DFT results

According to PBEsol on HSE06 geometries, Pt on Mg's site in MgO (Fm-3m) (charge +1, spin 1/2, about D4h symmetry) has a total spin population on the Mg atoms of 0.02 electrons, a total spin population on the O atoms of 0.42 electrons and a total spin population on the Pt atoms of 0.56 electrons.